DFT results

Q: What does HSE06 on r2SCAN+rVV10 geometries give for a bilayer of GaSe-type Ga2SSe (S-Ga-Ga-Se from the bottom) on ZrS2 in AbC AccA stacking (atomic planes listed from the bottom, A/B/C for anions, layers strained to share one in-plane unit cell) (remark: not checked against measurements)?
A: The computed band gap is 1.44 eV.